DFT results

PBEsol gives SrPbZr2O6 (P4/mmm) an E$_f$ of -2.90 eV/atom.
LAK predicts that TiPt$_7$Si$_5$Ge$_3$ (Pm, No. 6) (remark: doubtful: it includes the strain energy of another functional's geometry) has an E$_f$ of -0.50 eV/atom.